Calculated properties

HSE06 run on FeNiSe4 [C2/m], Mn substituting for Ni, 1 in 6 finished: M_tot per cell = 16.4 μB, largest local spin magnetic moment μ_spin = 3.708 μB
r²SCAN run on ordered PbS0.5Se0.25Te0.25 [P4mm], point defect Sb_{Te}, 1-in-4 replacement (remark: doubtful: the moment doesn't fit the electron count, so bands are partly filled on this k-mesh) finished: M_tot per cell = 0.557 μB, largest local spin magnetic moment μ_spin = 0.096 μB
PBEsol run on ScCu2InO4 [C2/m], Sr substituting for Sc, 1 in 4 finished: M_tot per cell = 1 μB, largest local spin magnetic moment μ_spin = 0.130 μB
rVV10 run on rhombohedral Bi2Se3 [R-3m], Ta substituting for Bi, 1 in 14 (remark: doubtful: the moment doesn't fit the electron count, so bands are partly filled on this k-mesh) finished: M_tot per cell = 1.313 μB, largest local spin magnetic moment μ_spin = 0.478 μB
PBEsol run on pyrite-type lead(IV) oxide [Pa-3], point defect Sc_{Pb}, 1-in-8 replacement finished: M_tot per cell = 1.031 μB, largest local spin magnetic moment μ_spin = 0.115 μB
HSE06 run on UNiGa5 [P4/mmm], neutral Ga-on-Ni antisite, 28-atom cell (remark: not the ground state; doubtful) finished: M_tot per cell = 9.922 μB
PBEsol run on ordered CaGe0.5Si0.5N2 [I-4], point defect B_{Si}, 1-in-4 replacement finished: M_tot per cell = 0.937 μB, largest local spin magnetic moment μ_spin = 0.106 μB
PBEsol run on FeRuCrGe [R3m], point defect Si_{Ge}, 1-in-8 replacement finished: M_tot per cell = 0.000 μB, largest local spin magnetic moment μ_spin = 2.062 μB